Calculated properties

crystal  symmetry  system  theory  remark  result
RaPtSi  P2₁3, no. 198  -  r2SCAN meta-GGA  -  magnetic moment 0.00 μB/atom
cubic perovskite strontium metagermanate(211) slab  -  another cut  r2SCAN meta-GGA  -  surface energy 1.75 J/m2
LiSr₂Mg₂AlN₄  P1, no. 1  -  r2SCAN meta-GGA  -  magnetic moment 0.00 μB/atom
LuAlO3  Pnma  -  HSEsol  -  computed band gap 7.87 eV
KNbSiO₅  P2₁/c, no. 14  -  r2SCAN meta-GGA  -  computed least direct gap 3.46 eV
SrAu₂SnSe₄(001) slab  I222, no. 23  -  band alignment (HSE06, as a correction to r2SCAN+rVV10)  the crystal distorts in a learned potential  limiting barrier from CdTe by HSE06 -0.39 eV; barrier for holes from CdTe by HSE06 at the most stable face 0.07 eV; barrier for electrons from CdTe by HSE06 at the most stable face -0.39 eV
Zr3GeO8  I-42m  -  GGA-PBEsol  -  magnetic moment 0.00 μB/atom
K₃Sc₇Zr₃S₁₅(203̄) slab  Cm, no. 8  -  GGA-PBEsol  -  surface energy 0.51 J/m2